Computed values

## dimolybdenum pentoxide (space group Cmm2, orthorhombic)
r2SCAN+U results
net magnetic moment: 0.00 μB/atom

## rhombohedral germanium(II) telluride
strained cells' stresses (r2SCAN+rVV10) results
longitudinal modulus, as AMSET was given it: 75 GPa

## Al2Si2O7 (space group P21/c, monoclinic)
DFT (r2SCAN) results
lattice thermal conductivity along a at 300 K by the Boltzmann equation in r2SCAN: 19.55 W/(m K)
lattice thermal conductivity along b at 300 K by the Boltzmann equation in r2SCAN: 18.90 W/(m K)
lattice thermal conductivity along c at 300 K by the Boltzmann equation in r2SCAN: 17.80 W/(m K)
free path beyond which half of the heat is carried at 300 K by the Boltzmann equation in r2SCAN: 111.0 nm
mean lattice thermal conductivity with one isotope of each element at 300 K by the Boltzmann equation in r2SCAN: 19.12 W/(m K)
share of the heat-carrying phonons' scattering that is by four-phonon collisions at 300 K by the Boltzmann equation in r2SCAN: 6.9 %

## NdWN3 (space group Pna21, orthorhombic)
HSEsol results
remark: 4f levels left out
theoretical band gap: 1.71 eV

## strontium metasilicate (space group Pm-3m, cubic)
r2SCAN0 results
remark: without LO-TO splitting
highest zone-center phonon frequency: 665 cm-1

## SbBr4 (space group Cmmm, orthorhombic)
r2SCAN+rVV10 results
volume: 31.7 Å³/atom

## NaBa2C6S2 (space group P-3m1, trigonal)
DFT (PBEsol) results
formation energy: -0.73 eV/atom

## ordered BSe0.5S0.5 (space group P213, cubic)
hybrid DFT (HSE06) results
theoretical least direct gap: 1.18 eV
theoretical band gap with spin-orbit coupling: 0.88 eV
density: 4.47 g/cm³
energy above competing phases: 826 meV/atom

## β′-NbRu
DFT (r2SCAN) results
spin polarisation of the current, negative for the minority spin: 18 %
lowest plasma frequency of any direction: 6.31 eV
highest plasma frequency of any direction: 7.10 eV
resistivity times mean free path: 5.9 10⁻¹⁶ Ω m²
resistivity times mean free path, along the best axis: 5.3 10⁻¹⁶ Ω m²
resistivity times mean free path, along the worst axis: 6.2 10⁻¹⁶ Ω m²

## Ta3Ga (space group Pm-3n, cubic)
DFT (r2SCAN) results
net magnetic moment: 0.00 μB/atom

## Be2PdS3 (space group P-4m2, tetragonal), temperature: 300
Boltzmann equation in r2SCAN results
mean lattice thermal conductivity in r2SCAN at 300 K: 45.2 W/(m K)
lattice thermal conductivity in its worst direction at 300 K by the Boltzmann equation in r2SCAN: 14.48 W/(m K)
ratio of the best direction's lattice thermal conductivity to the worst's at 300 K by the Boltzmann equation in r2SCAN: 4.18
mean width of the phonons, as a share of their frequency, at 300 K by the Boltzmann equation in r2SCAN: 0.32 %
share of the lattice thermal conductivity that is tunnelling between modes at 300 K by the Boltzmann equation in r2SCAN: 0.23 %

## trigermanium tetranitride (space group I-43d, cubic)
r2SCAN+rVV10 results
volume: 11.2 Å³/atom

## baddeleyite-type niobium(V) oxynitride (space group P21/c, monoclinic)
DFT (r2SCAN) results
density: 6.35 g/cm³
energy above competing phases: -68 meV/atom
cohesive energy: 6.66 eV/atom

## bismuth pyrotitanate (space group P32, trigonal), (01-14) surface plane
DFT (r2SCAN) results
surface energy: 0.71 J/m2

## PdCu3Zn4 (space group I4/mmm, tetragonal)
r2SCAN, for the best-conducting or the mean polarisation results
energy of the lowest plasmon for the best-conducting or the mean polarisation: 12.53 eV

## BaHo2NiO5 (space group Immm, orthorhombic)
hybrid DFT (HSE06) results
remark: 4f levels left out
theoretical least direct gap: 3.85 eV

## NaSi3As3 (space group Cmc21, orthorhombic)
DD-r2SCANH with spin-orbit coupling results
excess of the least direct gap over the band gap by DD-r2SCANH: 0.21 eV

## Al4Si4C7 (space group R-3m, rhombohedral)
DFT (r2SCAN) results
density: 3.10 g/cm³
energy above competing phases: 75 meV/atom
cohesive energy: 5.94 eV/atom

## scandium monocarbide (space group Pnma, orthorhombic)
linear response in r2SCAN results
electron-phonon coupling λ: 0.43

## B2P2O7F2 (space group P-1, triclinic)
DFT (r2SCAN) results
density: 2.80 g/cm³
energy above competing phases: 25 meV/atom
cohesive energy: 5.68 eV/atom

## rubidium tetraiodozincate (space group P21/m, monoclinic)
r2SCAN+rVV10 results
density: 4.14 g/cm³
energy above competing phases: 10 meV/atom
cohesive energy: 2.58 eV/atom

## BeThO3 (space group Pm-3m, cubic)
DFT (r2SCAN) results
shear modulus: 153 GPa
Young's modulus: 381 GPa

## ordered Mg0.5Cd0.5S (space group R3m, rhombohedral)
HSE06+D3 results
formation energy: -1.11 eV/atom

## ordered BeSe0.5S0.5 (space group P-4m2, tetragonal), temperature: 300
hybrid DFT (HSE06) results
lattice thermal conductivity along c at 300 K by the Boltzmann equation in HSE06: 67.32 W/(m K)

## Si2TeSe3 (space group C2)
r2SCAN+rVV10 results
volume: 27.6 Å³/atom

## chalcopyrite zinc silicon nitride, (100) surface plane
DFT (r2SCAN) results
surface energy: 2.76 J/m2

## Sc2Au3Sb3 (space group Imm2, orthorhombic), temperature: 300, bands: hse06, carriers: holes, doping: 19
phonons at Γ and the response to a field (r2SCAN) results
static permittivity, as AMSET was given it: 22.2
polar phonon's effective energy: 23 meV

## RuBe3 (space group Pmmn), (012) surface
DFT (r2SCAN) results
surface energy: 2.67 J/m2

## Zr2Al5Si (space group P21/m, monoclinic)
DFT (r2SCAN) results
formation energy: -0.51 eV/atom

## Ba6ThO8 (space group Fm-3m, cubic)
hybrid DFT (HSE06) results
theoretical least direct gap: 4.09 eV

## ordered Mg0.25Zn0.75S (space group I-42m, tetragonal), temperature: 300
Boltzmann equation in r2SCAN+rVV10 results
mean lattice thermal conductivity in r2SCAN with dispersion forces at 300 K: 19.8 W/(m K)
lattice thermal conductivity in its worst direction at 300 K by the Boltzmann equation in r2SCAN: 19.55 W/(m K)
ratio of the best direction's lattice thermal conductivity to the worst's at 300 K by the Boltzmann equation in r2SCAN: 1.02
mean width of the phonons, as a share of their frequency, at 300 K by the Boltzmann equation in r2SCAN: 1.38 %
share of the lattice thermal conductivity that is tunnelling between modes at 300 K by the Boltzmann equation in r2SCAN: 0.80 %

## Sr14Ge11N6 (space group Pmmn, orthorhombic), (021) surface plane
r2SCAN+rVV10 results
surface energy: 1.02 J/m2